First-principles data

| formula | space group | system | functional | remark | result |
|---|---|---|---|---|---|
| clean surface of InGaZnO4 in the amorphous phase | - | C atom (in C2H3O2; bonded to 3 H and C) of reacted acetic acid (split into C2H3O2 (on In and Zn) and H (on O)), at a coverage of 0.86/nm² | r2SCAN ΔSCF on r2SCAN+rVV10 geometries | not checked against measurements; one small patch, and a learned potential made the glass; other products may be lower | BE(C 1s) − BE(C 1s, C bonded to 3 H and C in AcOH gas) -0.40 eV; C 1s chemical shift in the initial-state approximation, referenced to carbon bonded to 3 H and one C in the free AcOH molecule 0.85 eV; core-hole screening contribution to the C 1s binding energy shift with respect to C bound to 3 H and another C in gaseous AcOH -1.25 eV |
| a free-standing (011) film of 8 cation layers cut from polar orthorhombic (Pca21) Hf0.5Zr0.5O2 | - | polar axis c, Hf and Zr in alternate planes, with 5 H2O taken up on each face per 37 Å² cell | PBEsol on r2SCAN+rVV10 geometries | not checked against measurements; includes the effect of the field from its faces' net charge | slab energy in excess of the bulk crystal and free H2O at 0 K, divided by the total area of both surfaces -0.754 J/m^2; E − E_ref (ref.: bulk monoclinic P21/c with isolated H2O at 0 K) -165.2 meV per cation |
| m-HfO2 | - | N–N complex (N_O–N_O), charge +1, spin 1/2, on the O site with 3 Hf at a mean 2.08 Å and the O site with 3 Hf at a mean 2.08 Å, about C1 symmetry, nucleus: Hf with 6 O at 2.06 to 2.27 Å and 1 N at 2.20 Å, 3.01 Å from the atom with the most spin | r2SCAN on HSE06 geometries | - | ∫(ρ↑ − ρ↓) dV over the atom's Voronoi cell 0.032 electrons |
| perovskite CaTiO3 with 1 Al for Ti and 1 Nb for Ti in 8 formula units | - | lowest arrangement found, stress-free, space group P-1, pseudocubic axes a ≤ b ≤ c | PBEsol | the same calculation in r2SCAN+rVV10 missed its lab check | soft-mode frequency along the a axis 51 cm^-1; soft phonon frequency for polarization along b 60 cm^-1; soft-mode frequency along the c axis 51 cm^-1; fraction of the a-axis ionic permittivity due to the soft mode 0.26; b-axis soft-mode contribution normalized to the b-axis ionic dielectric constant 0.62; soft-mode fraction of the ionic dielectric tensor component ε_ion,cc 0.72 |
| gas-phase reaction AuMe3(PMe3) + NH3 → AuMe2(NH2)(PMe3) + CH4 | - | - | PBE0-D3(BJ) | - | size of the imaginary frequency along the reaction coordinate at the transition state 183 cm^-1; dTS(N-H), breaking bond 1.043 Å; dTS(Au-C), breaking bond 2.799 Å; TS C-H bond distance (bond being made) 1.999 Å; TS Au-N bond distance (bond being made) 2.233 Å |
| the reaction Mo((CH3)3CN)2(N(CH3)2)2* → Mo((CH3)3CN)(N(CH3)2)2* + (CH3)3CN* on Mo(110) precovered with 9.1 O per nm² | - | 1.75 nm² cell | optB88-vdW//rev-vdW-DF2 | the same calculation in rev-vdW-DF2 missed its lab check on clean surfaces' barriers | reverse barrier referenced to the products adsorbed separately 2.66 eV; apparent activation energy relative to the gas-phase reactant -2.68 eV |
| amorphous Y2Si2O7 | - | reaction Y-O + H2O → Y-OH + H-O of one molecule with one Y-O bond, at one 2.37 Å bond picked as typical, with the attacked Y bonded to 7 O, and the leaving O to 1 Si and 2 Y at angles of 87° and 129° to the bond, in the product | r2SCAN+rVV10 | a learned potential made the glass; other bonds change too; the attacked bond doesn't fully break | Bader atomic charge Q of the attacked yttrium centre 2.30 e; AIM charge on the departing oxygen atom -1.43 e; net atomic charge of the molecule's O from Bader analysis -1.36 e; AIM charge on the hydrogen atom being transferred 0.62 e |
| bare Si(001)-2×1 | - | band of the antisymmetric Si-H stretch of SiH2 bonded to Si (mixed with the Si-H stretch of SiH2 bonded to Ge and Si; one mode per cell) at the reacting site after the step Si2H6(g) → Si2H5* + H* (at the two atoms of one dimer (bare Si and bare Ge)), supercell cross-section 2.4 nm² | rev-vdW-DF2 | the product may have lower forms | harmonic frequency 2147 cm^-1 |
| a free-standing (112) film of 10 cation layers cut from tetragonal (P42/nmc) ZrO2 | - | indexed on a 3.6 × 3.6 × 5.2 Å cell, bare | r2SCAN+rVV10 | not checked against measurements | surface energy per unit area (mean of both faces) 1.9 J/m^2; excess energy over the monoclinic bulk crystal (space group P21/c) 501.2 meV per cation; energy of the parent bulk crystal relative to the bulk monoclinic (P21/c) phase 60.9 meV per cation; absolute value of the vacuum-level discontinuity across the film 0.00 eV |
| Rh | No. 225 | free-standing 1.32 nm thick (111) film, 6 ML, T = 300 K, I ∥ [10-1] | PBEsol + non-self-consistent spin-orbit coupling on rescaled r2SCAN geometries | not checked against measurements; functionals differ widely on its moments | ballistic Landauer conductance per width 31.8 G₀/nm; area-normalized ballistic conductance 1.88 ×10¹⁵ S/m²; ballistic conductance per unit area normalised by its bulk value 0.823; conductivity ratio σ/σ_bulk assuming equal, constant relaxation times 0.635 |
| gaseous Al(CF3)Cl2 | - | name: dichloro(trifluoromethyl)aluminium | binary-encounter-Bethe (BEB) theory on Hartree-Fock orbitals with an ωB97M-V threshold | not checked against measurements | σ_max (total electron-impact ionization) 11.9 Å²; electron ionization (EI) cross-section peak energy 88 eV |
| the aqueous cleavage of the Si-N bond of Si(OSi(OH)3)(OH)2-NHSiH3 (a cluster model of nitride with silica on it) by F⁻ | - | 3 further explicit waters, etchant at 1 mol/L, associative path | r2SCAN-D4/SMD//B3LYP-D4 | this method missed its lab check | Gibbs free energy of association of the separated reactants into the reactant complex at 25 °C -11.4 kJ/mol; activation free energy from the separated reactants to the first transition state (Si–F bond formation) at 25 °C 20.4 kJ/mol; ΔG for forming the first intermediate, an adduct, from the separate reactants at 25 °C 9.3 kJ/mol; ΔG(separated reactants → TS2) at 25 °C with 2 H transfers in TS2 33.9 kJ/mol; G_rel of intermediate 2 (adduct, 25 °C, reference: reactants at infinite separation) 14.3 kJ/mol; ΔG(separated reactants → Si-N cleavage TS3) at 25 °C 21.0 kJ/mol |
| single Cs atom on freestanding pristine monolayer PtSe2 in the 1T phase | - | - | rev-vdW-DF2 on r2SCAN+rVV10 geometries | the same calculation in r2SCAN+rVV10 missed its lab check; may not be converged | energy at the top of the pass-through barrier, relative to the atom far from the sheet 3.68 eV |
| the reaction cyclo[CCH(O)CH2CHCHCH]* + O* → cyclo[CCH(O)CHCHCHCH]* + OH* on Ru(10-11) | - | - | harmonic transition-state theory on optB88-vdW//rev-vdW-DF2 | the same calculation in rev-vdW-DF2 missed its lab check on barriers; a much lower path may exist | log10(kf/s⁻¹) at 200 °C, per site at unit coverages -2.8; log10(kf/s⁻¹) at 300 °C, per site at unit coverages 0.1; log10(kf/s⁻¹) at 400 °C, per site at unit coverages 2.1; common logarithm of the rate constant of the back reaction in s⁻¹ per site, at 300 °C and unit coverages 0.9 |
| amorphous mixed oxide of indium, gallium and zinc in the atomic proportions 2:2:1 | - | Ga atom (bonded to 4 O; 2.27 Å from the defect) at interstitial H (charge +1; as a hydroxyl; nearest metals Ga at 2.3 Å, Ga at 2.3 Å, Zn at 2.4 Å, Zn at 2.5 Å and In at 2.6 Å) | HSE06 on r2SCAN geometries | such values missed their lab check; a learned potential made the glass; includes a lasting rearrangement of the glass | C_Q(⁷¹Ga) 18.2 MHz |
| NiSi2(111) slab with one Ta atom substituted at the Ni site 3.8 Å below its Si-terminated surface | - | - | RPBE on rescaled rev-vdW-DF2 geometries | the same calculation in rev-vdW-DF2 missed its lab check on pure metals; a whole plane shifted sideways, so it may depend on the slab's size | Ta_Ni defect formation energy (μ_Ta from solid Ta, μ_Ni from ferromagnetic bulk Ni) 2.51 eV |
| zinc-blende InP | F-43m | interstitial H, charge -1, atom: P with 4 In at 2.53 to 2.56 Å, 3.0 Å from the defect | PBEsol ΔSCF on r2SCAN geometries | such values missed their lab check, which had only other elements; one k-point can split like atoms by about 0.3 eV | P 2p binding energy shift with respect to the pristine bulk -0.40 eV |
| an isolated pair of neutral Se and Pb atoms | - | lowest electronic state found, head-on collision, by centre-of-mass energy | scalar-relativistic LDA | not checked against measurements | classical turning point at 300 eV 0.950 Å; classical turning point at 1000 eV 0.706 Å; classical turning point at 3000 eV 0.515 Å |
| an adlayer of atomic Cl on Mo/Si-terminated tetragonal MoSi2(110) | - | 1.25 nm² cell | r2SCAN+rVV10//rev-vdW-DF2 | not checked against measurements | average formation energy per adsorbate at a coverage of 10.4 nm⁻², relative to gas-phase Cl2 -1.81 eV; average formation energy per adsorbate at a coverage of 11.2 nm⁻², relative to gas-phase Cl2 -1.67 eV |
| WSi2 | I4/mmm | free-standing 1.28 nm diameter [001] nanowire, 75 atoms per repeat, as W25Si50 | PBEsol on rescaled r2SCAN geometries | - | N(EF) 0.440 states/(eV atom) |
| ScSi(010) surface reaction cyclo[CH(SiI)CHCHCHCH](ad) → cyclo[CH(Si)CHCHCHCH](ad) + I(ad) (Sc/Si-terminated, axis convention c < a < b) | - | - | r2SCAN+rVV10//rev-vdW-DF2 | not checked against measurements; the program warned about an electronic state | energy of reaction with all species adsorbed separately -1.88 eV |
| Au on Pt's site beside a vacancy of Se in free-standing monolayer 1T-PtSe2 | - | - | HSE06 | such sites, shapes and spins missed their lab check | d_min(Au–Se) in charge state 0 2.49 Å; net Bader charge of Au in the 0 charge state 0.15 e; d_min(Au–Se) in charge state -1 2.47 Å; net Bader charge of Au in the -1 charge state 0.16 e |
| gaseous Co(SiCl3)(CO)3 | - | name: tricarbonyl(trichlorosilyl)cobalt | ωB97M-V without VV10//ωB97X-D3(BJ) | not checked against measurements | rotationally averaged electronic polarisability in the static limit 20.6 Å3 |
| oxygen vacancy (V_O) close to the interface between amorphous HfO2 and amorphous InGaZn4O7 | - | 5.5 Å into the amorphous HfO2 from interface 2, total charge +2, reaction: H in the O vacancy + H on a nearby anion → the vacancy + H2 | r2SCAN + harmonic transition-state theory | one path at one site in one model; the H2 is bound to the site; more than one step, with one saddle converged; the reactants have a lower arrangement; only H's modes are counted; no tunnelling; not checked against measurements | forward H/D kinetic isotope effect at 125 °C 3.3; forward H/D kinetic isotope effect at 400 °C 2.1 |